DFT results

Within LDA, Zn substituting for Ga in a sheet of gallium monoselenide (1 out of 18) (remark: doubtful) is found to have a vacuum work function of 5.48 eV.